First-principles data

Compound  Space group  Case  Method  Remark  Result
dimolybdenum carbide  No. 60  Ag_Mo defect  DFT-r2SCAN  not checked against measurements  Ag impurity formation energy, referenced to bulk Ag and bulk Mo 2.80 eV
α-cristobalite SiO2(101) with 4.9 single silanols per nm²  -  band of the torsion of OH bonded to Si (one mode per cell) at the reacting site before the step Hf-O-H* + InMe3 → Hf-O-InMe2* + CH4 (earlier: HfCl4 binds at O-H and loses Cl as HCl, then H2O replaces the grafted group's Cl with OH, releasing HCl (three times)), 1.6 nm² cell  DFT-PBEsol  not checked against measurements  IR intensity per cell with the field normal to the surface 4.4 km/mol
an O vacancy near the interface of SiO2 on Si3N4 (model 2)  -  3.2 Å into the amorphous SiO2 from interface 1, at a site bonded to 2 Si  HISS  one site in one model; shallow levels aren't counted  stable defect charge at EF − EV = 0, with EV that of a-Si3N4 2 e; stable charge state with the Fermi level at the conduction band minimum of a-Si3N4 -1 e
zirconium diboride  No. 191  structure type AlB2, tensile axis ∥ [10-10], other σij = 0  RPBE  not checked against measurements  engineering strain at the peak of the tensile stress–strain curve 10.9 %
cristobalite-like germanium diselenide  No. 122  Bi_Se defect  DFT-HSE06  -  shortest Bi–Ge separation, defect charge -1 2.65 Å; displacement of Bi from the lattice site in charge state -1 0.49 Å
the gas-phase dissociative electron attachment e⁻ + Sn(hmds)(OH) → Sn(OH)⁻ + hmds  -  hmds: bis(trimethylsilyl)amido  r²SCAN-D4//ωB97X-D3(BJ)  not checked against measurements  0 K thermochemical threshold energy 2.37 eV
InFI2 + HI → InI3 + HF (gas-phase protonolysis)  -  -  ωB97X-D3(BJ)  -  length of the new indium–iodine bond in the first reaction product 2.60 Å; Mayer's bond order for the new indium-iodine bond in the first-listed product 1.11; Hirshfeld charge of In in the first product 0.42 e; H-F bond length in the second product (bond formed by the reaction) 0.93 Å; H–F Mayer bond order in the second product (new bond) 0.97
hexagonal lanthanum oxide  No. 164  C_O defect, total magnetic moment 1 μB for q = +5 and 0 μB for q = +4, metastable configuration at q = +4  HISS  one charge is never the lowest (negative U); an unsure charge correction; such values missed their lab check  PL FWHM (0 K, electron capture, initial charge +5) 0.54 eV
In-Ga-Zn oxide (amorphous, 1:4:1 metal atomic ratio)  -  O atom (bonded to 1 In and 2 Ga; 2.36 Å from the defect) at an O vacancy (charge 0; the missing O was bonded to 2 Ga and 1 Zn; nearest metals Ga at 1.5 Å, Ga at 1.6 Å, Zn at 2.7 Å, Ga at 3.0 Å and Ga at 3.5 Å)  DFT-r2SCAN  such values missed their lab check; a learned potential made the glass  nuclear quadrupole coupling constant C_Q of ¹⁷O 5.47 MHz; asymmetry parameter η of the electric field gradient tensor 0.49
gaseous Si(OMe)3(StBu)  -  name: (tert-butanethiolato)trimethoxysilane  binary-encounter-Bethe (BEB) theory on G0W0 levels//ωB97X-D3(BJ)  not checked against measurements  electron energy at the ionization cross section maximum 76 eV
hafnium nitride  No. 225  vacancy-mediated vanadium diffusion, substituting for Hf, as a complex with a vacant Hf site  DFT-r2SCAN  not checked against measurements  binding energy of the solute–vacancy pair (positive values mean binding) 0.09 eV
reaction Ir(hfac)(CO)2(g) + 3/2 HCHO(g) → Ir(s) + 2 CF3CHO(g) + 1/2 C2H4(g) + 7/2 CO(g)  -  hfac: hexafluoroacetylacetonate  r²SCAN+rVV10//rev-vdW-DF2  this method missed its lab check, putting depositions too far uphill  electronic energy change of the reaction, ΔE 2.96 eV; thermodynamic driving force as ΔG of reaction at 200 °C, each gas at 1 bar -0.09 eV; thermodynamic driving force as ΔG of reaction at 300 °C, each gas at 1 bar -0.67 eV; thermodynamic driving force as ΔG of reaction at 400 °C, each gas at 1 bar -1.25 eV
initially bare monoclinic HfO2(-111), then modified (added HCl: 0.8 per nm²)  -  recoil ejection of Cl from the surface, kick along the outward normal to the Cl atom, which has 3 Cl-Hf bonds to the surface and is outermost, 1.31 nm² cell at 0 K  r²SCAN+rVV10 on r²SCAN geometries  not checked against measurements  unrelaxed removal energy of neutral Cl (all atoms fixed) 5.63 eV
aqueous cleavage of the Si-O bond of Si(NH2)2(OH)-OSiH3 (a cluster model of silicon oxynitride) by HO2⁻ (keeping its O-O bond)  -  microsolvated by 3 extra waters, 1 mol/L etchant, associative route  LC-ωPBE-D3(BJ)/SMD//B3LYP-D4  this method missed its lab check  ΔG of the reactant complex vs. separated reactants (25 °C) 3.5 kJ/mol; free energy of TS1 (Si–O formation with H transfer) relative to the isolated reactants at 25 °C 47.1 kJ/mol; free energy of intermediate 1 (adduct) at 25 °C with respect to the separated reactants 12.2 kJ/mol; G_rel of the 2nd TS (H transfer, 25 °C, reference: reactants at infinite separation) 22.6 kJ/mol; second-intermediate free energy referenced to the free reactants (adduct, 25 °C) -4.4 kJ/mol; ΔG(TS3, Si–O formation) vs. separated reactants at 25 °C 40.0 kJ/mol
amorphous InZnO_x (In/Zn = 5/1)  -  O atom (bonded to 3 In; 3.50 Å from the defect) at an O vacancy holding one H (charge +1; as H on metal; the missing O was bonded to 3 In; nearest metals In at 2.1 Å, In at 2.3 Å, In at 2.4 Å, Zn at 3.1 Å and In at 3.8 Å)  DFT-r2SCAN  not checked against measurements; a learned potential made the glass; without the cell's charged background, about 0.2 eV higher per unit of positive charge; with the core hole its sign may differ  initial-state O 1s core-level shift (CLS) from the mean O binding energy in the defect-free film -0.49 eV; O 1s binding energy shift in the initial-state approximation, relative to the same atom without the defect 0.03 eV
reaction RhO(EtCp)* → RhO* + (EtCp)* on Rh(100)  -  -  RPBE//rev-vdW-DF2  a bond is so stretched that an adsorbate may be little more than its pieces; further bonds break past the saddle  activation barrier relative to the adsorbed reactant 0.57 eV